First-principles data

Q: What does PET-MAD, harmonic, on a structure that the potential relaxed and DFT didn't give for YCd5 [P6/mmm] (element: Y)?
A: The frequency of the softest zone-centre optic mode with a machine-learning interatomic potential (negative when imaginary) is -29 cm^-1, the highest zone-centre mode wavenumber from an ML force field neglecting LO/TO splitting is 195 cm^-1, the lowest phonon frequency at cell-doubling wavevectors from a machine-learning potential (negative if imaginary) is -38 cm^-1, the frequency of the most unstable phonon mode with a machine-learned interatomic potential (negative, or 0 if all modes are stable) is -38 cm^-1 and the maximum phonon frequency (machine-learning potential) is 215 cm^-1.

Q: What does a learned potential, harmonic, on a structure that the potential relaxed and DFT didn't give for GdFeH4 [#63] (element: H)?
A: The frequency of the softest zone-centre optic mode with a machine-learning interatomic potential (negative when imaginary) is -301 cm^-1, the highest zone-centre mode wavenumber from an ML force field neglecting LO/TO splitting is 2089 cm^-1, the lowest phonon frequency at cell-doubling wavevectors from a machine-learning potential (negative if imaginary) is -291 cm^-1, the frequency of the most unstable phonon mode with a machine-learned interatomic potential (negative, or 0 if all modes are stable) is -301 cm^-1 and the maximum phonon frequency (machine-learning potential) is 2089 cm^-1.

Q: What does PET-MAD, harmonic (on a structure that the potential relaxed and DFT didn't) give for zirconium trihydride [#194]?
A: The frequency of the softest zone-centre optic mode with a machine-learning interatomic potential (negative when imaginary) is -115 cm^-1, the highest zone-centre mode wavenumber from an ML force field neglecting LO/TO splitting is 1446 cm^-1, the lowest phonon frequency at cell-doubling wavevectors from a machine-learning potential (negative if imaginary) is -345 cm^-1, the frequency of the most unstable phonon mode with a machine-learned interatomic potential (negative, or 0 if all modes are stable) is -494 cm^-1 and the maximum phonon frequency (machine-learning potential) is 1508 cm^-1.

Q: What does a learned potential, harmonic, on a structure that the potential relaxed and DFT didn't give for K3NaS2O8 [#164]?
A: The frequency of the softest zone-centre optic mode with a machine-learning interatomic potential (negative when imaginary) is 53 cm^-1, the highest zone-centre mode wavenumber from an ML force field neglecting LO/TO splitting is 1235 cm^-1, the lowest phonon frequency at cell-doubling wavevectors from a machine-learning potential (negative if imaginary) is -13 cm^-1 and the maximum phonon frequency (machine-learning potential) is 1272 cm^-1.

Task: estimate the a learned potential, harmonic, on a structure that the potential relaxed and DFT didn't result for Lu3Si5H [#189] (element: Si).
Answer: frequency of the softest zone-centre optic mode with a machine-learning interatomic potential (negative when imaginary) 100 cm^-1, highest zone-centre mode wavenumber from an ML force field neglecting LO/TO splitting 1013 cm^-1, lowest phonon frequency at cell-doubling wavevectors from a machine-learning potential (negative if imaginary) 72 cm^-1, frequency of the most unstable phonon mode with a machine-learned interatomic potential (negative, or 0 if all modes are stable) 0 cm^-1, maximum phonon frequency (machine-learning potential) 1019 cm^-1 and ⟨ω_ph⟩ (ML potential) 290 cm^-1

Q: What does a learned potential, harmonic, on a structure that the potential relaxed and DFT didn't give for K2SrZnSb2 [#166] (element: Sr)?
A: The frequency of the softest zone-centre optic mode with a machine-learning interatomic potential (negative when imaginary) is 55 cm^-1, the highest zone-centre mode wavenumber from an ML force field neglecting LO/TO splitting is 272 cm^-1, the lowest phonon frequency at cell-doubling wavevectors from a machine-learning potential (negative if imaginary) is 22 cm^-1, the frequency of the most unstable phonon mode with a machine-learned interatomic potential (negative, or 0 if all modes are stable) is 0 cm^-1, the maximum phonon frequency (machine-learning potential) is 289 cm^-1 and the ⟨ω_ph⟩ (ML potential) is 102 cm^-1.

Q: What does PET-OMAD, harmonic (on a structure that the potential relaxed and DFT didn't) give for NaPdH [P4/mmm]?
A: The frequency of the softest zone-centre optic mode with a machine-learning interatomic potential (negative when imaginary) is 169 cm^-1, the highest zone-centre mode wavenumber from an ML force field neglecting LO/TO splitting is 1691 cm^-1, the lowest phonon frequency at cell-doubling wavevectors from a machine-learning potential (negative if imaginary) is 34 cm^-1, the frequency of the most unstable phonon mode with a machine-learned interatomic potential (negative, or 0 if all modes are stable) is 0 cm^-1, the maximum phonon frequency (machine-learning potential) is 1927 cm^-1 and the ⟨ω_ph⟩ (ML potential) is 405 cm^-1.

Task: estimate the PET-MAD, harmonic (on a structure that the potential relaxed and DFT didn't) result for TlGaSn2Se6 [P1] (element: Tl).
Answer: frequency of the softest zone-centre optic mode with a machine-learning interatomic potential (negative when imaginary) 16 cm^-1, highest zone-centre mode wavenumber from an ML force field neglecting LO/TO splitting 251 cm^-1, lowest phonon frequency at cell-doubling wavevectors from a machine-learning potential (negative if imaginary) 11 cm^-1, frequency of the most unstable phonon mode with a machine-learned interatomic potential (negative, or 0 if all modes are stable) 0 cm^-1, maximum phonon frequency (machine-learning potential) 258 cm^-1 and ⟨ω_ph⟩ (ML potential) 126 cm^-1

Q: What does a learned potential, harmonic, on a structure that the potential relaxed and DFT didn't give for CsK2PdH3 [P4/mmm]?
A: The frequency of the softest zone-centre optic mode with a machine-learning interatomic potential (negative when imaginary) is 36 cm^-1, the highest zone-centre mode wavenumber from an ML force field neglecting LO/TO splitting is 1768 cm^-1, the lowest phonon frequency at cell-doubling wavevectors from a machine-learning potential (negative if imaginary) is -17 cm^-1, the frequency of the most unstable phonon mode with a machine-learned interatomic potential (negative, or 0 if all modes are stable) is -17 cm^-1 and the maximum phonon frequency (machine-learning potential) is 1768 cm^-1.

Q: What does a learned potential, harmonic, on a structure that the potential relaxed and DFT didn't give for KNaSO4 [#63]?
A: The frequency of the softest zone-centre optic mode with a machine-learning interatomic potential (negative when imaginary) is 60 cm^-1, the highest zone-centre mode wavenumber from an ML force field neglecting LO/TO splitting is 1201 cm^-1, the lowest phonon frequency at cell-doubling wavevectors from a machine-learning potential (negative if imaginary) is 22 cm^-1, the frequency of the most unstable phonon mode with a machine-learned interatomic potential (negative, or 0 if all modes are stable) is 0 cm^-1, the maximum phonon frequency (machine-learning potential) is 1222 cm^-1 and the ⟨ω_ph⟩ (ML potential) is 429 cm^-1.

Q: What does a learned potential, harmonic, on a structure that the potential relaxed and DFT didn't give for CsTaB2O6 [#38]?
A: The frequency of the softest zone-centre optic mode with a machine-learning interatomic potential (negative when imaginary) is -117 cm^-1, the highest zone-centre mode wavenumber from an ML force field neglecting LO/TO splitting is 1400 cm^-1, the lowest phonon frequency at cell-doubling wavevectors from a machine-learning potential (negative if imaginary) is -118 cm^-1, the frequency of the most unstable phonon mode with a machine-learned interatomic potential (negative, or 0 if all modes are stable) is -118 cm^-1 and the maximum phonon frequency (machine-learning potential) is 1557 cm^-1.

Task: estimate the PET-MAD, harmonic, on a structure that the potential relaxed and DFT didn't result for W4SnB2 [#140] (element: Sn).
Answer: frequency of the softest zone-centre optic mode with a machine-learning interatomic potential (negative when imaginary) 73 cm^-1, highest zone-centre mode wavenumber from an ML force field neglecting LO/TO splitting 634 cm^-1, lowest phonon frequency at cell-doubling wavevectors from a machine-learning potential (negative if imaginary) 59 cm^-1, frequency of the most unstable phonon mode with a machine-learned interatomic potential (negative, or 0 if all modes are stable) 0 cm^-1, maximum phonon frequency (machine-learning potential) 634 cm^-1 and ⟨ω_ph⟩ (ML potential) 261 cm^-1